First-principles data

ωB97X-D3(BJ) gives gaseous TeMe(OSiMe3) (name: methyl(trimethylsiloxo)tellurium) a Te–C distance (center to ligand) of 2.111 Å, a d(Te–O) of 1.951 Å and a C–Te–O angle of 95 °.